SrCoSc2S6 (C2/m); r²SCAN; ΔE_f -1.6 eV/atom
Mg2CON2 (C2/c); r2SCAN+rVV10; ΔE_f -1.2 eV/atom
Mo5N6 (P63/mcm), non-spin-polarized; r²SCAN; ΔE_f -0.6 eV/atom
WSi2O7 (P21); r2SCAN+rVV10; ΔE_f -2.7 eV/atom
Ca5GeP2 (Pnma); r²SCAN; ΔE_f -1.1 eV/atom
In2SiSe5 (P-3m1); r2SCAN+rVV10; ΔE_f -0.4 eV/atom
BaYCuO3 (Cmce); r²SCAN; ΔE_f -2.7 eV/atom
HfWO5 (P-1); r2SCAN+rVV10; ΔE_f -3.0 eV/atom